First-principles data

According to rMS-RPBEl, Sb substituting for Bi in La3Sn4Bi in I4/mcm (1 in 4) has a near-Fermi-level density of states (DOS, window half-width ≈ 0.4 eV) of 0.567 states/eV per atom.
According to r2SCAN+D3(BJ)-ATM, neutral $\mathrm{Zr_{i}}$ in Zr$_2$Mo$_2$C$_3$ in R3m, No. 160 (28-atom host supercell) has a near-Fermi-level density of states (DOS, window half-width ≈ 0.4 eV) of 0.388 states/eV per atom.
At the PBEsol+DMFT level, Pd2SnTe3Se3 in Cm shows a max. long-lived d moment (PM state) of 0.034 μB and an instantaneous d-shell moment (maximum over sites) of 0.867 μB.
At the HSE06 level, $\mathrm{Bi_{Te}}$ (site 1 of 4) in ordered Hg$_{0.25}$Zn$_{0.75}$Te in Pm, No. 6 (1 out of 16) shows a theoretical width of the largest electronic gap close to E$_F$ of 1.231 eV and a theoretical energy gap between occupied and unoccupied states of 0.000 eV.